Relaxed structures from a DFT study of C on P's site next to Se on P's site in InP (F-43m)

They can include metastable forms, forms that only their symmetry keeps from distorting, and reference structures, such as a clean host or a free molecule. Many lattices were held, and may come from another functional. Learned potentials proposed many of the starting structures, and made any amorphous part.

A supercell with the defect (1 C, 108 In, 106 P and 1 Se atoms), relaxed in r2SCAN:
216
Lattice="0 0 17.7201 0 17.7203 0 -17.7203 0 0" pbc="T T T"
In -11.82 -0.002 0.002
In -14.803 2.918 0.008
In -8.854 2.951 0
In -11.822 5.899 0.003
In -5.906 5.901 -0.001
In -0.006 5.896 0.003
In -14.771 8.867 0
In -8.851 8.871 0.002
In -11.819 11.821 0
In -5.875 11.854 0.001
In -8.853 14.778 0.004
In -2.753 14.967 0.168
In -0.188 17.563 0.157
P -4.379 13.367 1.444
P -16.299 1.427 1.452
P -4.375 1.423 1.493
P -10.336 1.475 1.474
P -13.308 4.412 1.467
P -7.364 4.411 1.481
P -1.477 4.416 1.473
P -16.245 7.382 1.473
P -10.336 7.386 1.475
P -4.427 7.384 1.475
P -1.459 10.34 1.462
P -13.31 10.358 1.481
P -7.363 10.359 1.468
P -16.29 13.338 1.484
P -10.337 13.295 1.473
P -13.304 16.247 1.474
P -7.368 16.247 1.474
C -1.48 16.268 1.452
In -0.089 15.059 2.661
In -2.753 17.553 2.754
In -14.785 0.018 2.945
In -17.714 2.932 2.95
In -5.867 2.916 2.937
In -11.817 2.952 2.946
In -14.769 5.899 2.947
In -8.854 5.895 2.944
In -2.951 5.893 2.941
In -0.008 8.847 2.948
In -11.821 8.871 2.945
In -5.917 8.853 2.944
In -3.047 11.749 2.864
In -8.86 11.817 2.944
In -14.791 11.861 2.941
In -11.816 14.78 2.94
In -8.853 17.716 2.943
In -5.894 14.764 2.956
P -1.497 1.431 4.369
P -13.294 1.477 4.426
P -7.377 1.475 4.419
P -16.245 4.426 4.424
P -10.336 4.426 4.425
P -4.426 4.422 4.423
P -13.289 7.381 4.422
P -7.385 7.379 4.428
P -1.476 7.372 4.426
P -16.236 10.333 4.408
P -10.337 10.34 4.425
P -4.441 10.328 4.442
P -13.288 13.298 4.423
P -7.387 13.296 4.424
Se -1.46 13.331 4.39
P -16.29 16.236 4.382
P -10.337 16.247 4.425
P -4.379 16.276 4.353
In -11.819 0 5.9
In -5.875 -0.001 5.866
In 0.001 0.024 5.872
In -8.855 2.947 5.898
In -2.943 2.919 5.866
In -14.767 2.955 5.903
In -11.811 5.904 5.902
In -5.903 5.896 5.898
In 0.001 5.894 5.905
In -2.951 8.84 5.9
In -14.758 8.852 5.904
In -8.863 8.859 5.901
In -11.814 11.819 5.901
In -5.928 11.819 5.902
In -14.791 14.779 5.859
In -8.861 14.776 5.904
In -17.645 11.746 5.974
In -3.047 14.857 5.971
P -16.246 1.475 7.377
P -10.337 1.473 7.378
P -4.424 1.473 7.372
P -13.289 4.43 7.382
P -7.383 4.427 7.38
P -1.484 4.41 7.363
P -16.246 7.382 7.38
P -10.337 7.383 7.381
P -4.431 7.379 7.382
P -13.291 10.34 7.38
P -7.387 10.336 7.384
P -1.493 10.331 7.39
P -16.236 13.312 7.388
P -10.337 13.295 7.38
P -4.441 13.278 7.392
P -13.31 16.239 7.362
P -7.363 16.252 7.361
P -1.459 16.258 7.38
In -11.821 14.776 8.849
In -8.851 17.718 8.849
In -14.771 0 8.853
In -2.952 0.01 8.864
In -11.813 2.95 8.859
In -5.901 2.947 8.853
In -0.002 2.952 8.854
In -14.767 5.904 8.861
In -8.859 5.904 8.858
In -2.949 5.893 8.851
In -17.718 8.849 8.872
In -11.813 8.86 8.86
In -5.905 8.86 8.861
In -14.758 11.816 8.868
In -8.863 11.819 8.861
In -2.951 11.821 8.88
In -5.917 14.777 8.867
In -0.008 14.772 8.873
P -13.293 1.474 10.335
P -7.381 1.474 10.334
P -1.473 1.479 10.339
P -16.246 4.427 10.336
P -10.337 4.429 10.336
P -4.428 4.426 10.336
P -13.291 7.384 10.336
P -7.383 7.384 10.336
P -1.482 7.377 10.344
P -16.246 10.34 10.338
P -10.337 10.338 10.337
P -4.431 10.338 10.342
P -13.289 13.298 10.34
P -7.385 13.292 10.341
P -1.477 13.294 10.348
P -16.245 16.247 10.338
P -10.336 16.246 10.335
P -4.427 16.246 10.336
In -5.906 0.001 11.819
In -14.772 2.947 11.819
In -8.86 2.951 11.813
In -2.952 2.952 11.82
In -11.814 5.905 11.815
In -5.904 5.907 11.813
In -0.003 5.894 11.826
In -14.767 8.859 11.816
In -8.859 8.862 11.816
In -2.949 8.869 11.827
In -11.811 11.818 11.816
In -5.903 11.822 11.825
In 0.001 11.815 11.826
In -14.769 14.774 11.821
In -8.853 14.777 11.825
In -2.951 14.78 11.828
In -11.822 17.718 11.821
In -0.006 17.718 11.824
P -16.247 1.473 13.297
P -10.337 1.474 13.292
P -4.428 1.475 13.293
P -13.292 4.429 13.291
P -7.384 4.431 13.289
P -1.471 4.412 13.308
P -16.246 7.384 13.293
P -10.337 7.385 13.291
P -4.428 7.385 13.294
P -13.289 10.338 13.29
P -7.383 10.34 13.294
P -1.484 10.357 13.31
P -16.245 13.296 13.294
P -10.336 13.295 13.294
P -4.426 13.298 13.298
P -7.364 16.239 13.309
P -1.477 16.247 13.304
P -13.308 16.253 13.308
In -8.854 0 14.769
In -2.96 0.005 14.789
In -11.819 2.948 14.772
In -0.008 2.92 14.8
In -5.907 2.953 14.767
In -14.772 5.901 14.773
In -8.86 5.907 14.769
In -2.952 5.9 14.768
In -11.813 8.861 14.77
In -5.902 8.867 14.773
In -0.002 8.866 14.768
In -14.767 11.817 14.765
In -8.855 11.822 14.773
In -2.943 11.855 14.802
In -17.713 14.771 14.788
In -11.817 14.774 14.768
In -5.867 14.783 14.804
In -14.803 17.712 14.802
P -13.298 1.474 16.246
P -7.378 1.474 16.246
P -16.247 4.424 16.247
P -10.337 4.428 16.246
P -4.429 4.427 16.245
P -13.293 7.385 16.246
P -7.381 7.386 16.246
P -1.473 7.381 16.241
P -16.246 10.343 16.244
P -10.337 10.342 16.247
P -4.424 10.348 16.247
P -13.294 13.294 16.243
P -7.377 13.301 16.245
P -10.336 16.246 16.245
P -1.466 1.435 16.285
P -1.497 13.351 16.289
P -4.375 16.227 16.297
P -16.299 16.268 16.293
In -5.879 0.006 17.714
In -2.96 2.931 17.715
In -2.952 8.856 17.71
In 0.001 11.849 17.696
In -14.785 14.776 17.701
